Simulation summary

Task: estimate the SOGGA11 result for InNiPdCd [F-43m, #216] (at the lattice parameters of MgPdNiIn).
Answer: magnetic moment 0.00 μ_B/atom

Task: estimate the PBEsol+SOC result for VNiIrPt [Pmmm].
Answer: magnetic moment 0.06 μ_B/atom

Task: estimate the GGA-PBEsol result for FeLaRa2O6 [Fm-3m, #225] (remark: not the ground state).
Answer: magnetic moment 0.30 μ_B/atom

Task: estimate the HSE result for Al3CuCe [Fmm2, #42].
Answer: magnetic moment 0.20 μ_B/atom

Task: estimate the HISS result for RhZnF6 [R-3, #148].
Answer: magnetic moment 0.12 μ_B/atom

Task: estimate the r²SCAN result for LaFe2 [Fd-3m].
Answer: magnetic moment 1.36 μ_B/atom

Q: What does PBEsol+SOC give for RuLaBa2O6 [P-1, #2] (remark: not the ground state)?
A: The magnetic moment is 0.30 μ_B/atom.

Task: estimate the v2-sregTM result for Mn3Mg3Se4Te2 [P3m1, #156] ((0001) in-plane biaxial strain of +2%) (remark: not the ground state).
Answer: magnetic moment 1.25 μ_B/atom